First-principles data

tin aluminum fluoride (SnAlF5) in Immm; HSE; calculated Eg (direct): 5.373 eV
In3Ga4P6As in R3m, -3% biaxial strain in the (0001) plane; DSH; calculated Eg (direct): 1.724 eV
zinc-blende GaN in F-43m; HSEsol; calculated Eg (direct): 3.154 eV [observed: band gap = 3.28 eV (zinc blende, direct)]
ScGe2NbO6 in Amm2; GW (G0W0 from PBE); calculated Eg (direct): 4.657 eV